## a-Si3N4 with 4.3 NH2/nm² and 4.3 NH/nm², reaction ZrCl4 → ZrCl3* + Cl*, 1.16 nm² supercell
r2SCAN+rVV10 results
remark: one patch of a glass that a learned potential made; the slab has a lower form
Bader charge of the reacting N atom at the transition state: -2.26 e
Bader charge of the reacting Si atom at the transition state: 3.13 e
Bader charge of the reacting Cl atom at the transition state: -0.75 e